Computed values

Zr-Rh-Pd-Au compound ZrRhPdAu in Pmmm | DFT (r2SCAN) (remark: without LO-TO splitting) | highest optical phonon frequency at Γ: 193 1/cm
1T-SnSe2 in P-3m1, at 4 GPa | rVV10 (remark: without LO-TO splitting) | highest optical phonon frequency at Γ: 225 1/cm
Ti-Mo-Ni-Pt compound Ti8Mo2NiPt in I4/mmm, -0.75% biaxial strain in the (100) plane | PET-OMAD-S (machine-learned potential) (remark: without LO-TO splitting) | highest optical phonon frequency at Γ: 288 1/cm
Sn2GeSi2 in R-3m, +1.6% biaxial strain in the (0001) plane | GFN1-xTB (tight binding) (remark: without LO-TO splitting) | highest optical phonon frequency at Γ: 350 1/cm